m-ZrO2, Sc_Zr–C_O pair by PBE0 (remark: C_O–Sc_Zr(+3) has rearranged away from the named sites; the host may rearrange around C_O(+4)) => binding energy Eb (positive = bound) for C_O (q = +4) + Sc_Zr (q = -1) ⇌ (C_O-Sc_Zr) (q = +3) 1.64 eV
orthorhombic Ni2FeO2(BO3) (space group Pbam), (2 0 1)-oriented surface, outermost layer half a plane of Ni, subsurface 5 O by r2SCAN+U => height of occupied surface states above the valence-band maximum (VBM) 0.45 eV, scalar surface stress ½ Tr f (positive if tensile) 0.8 N/m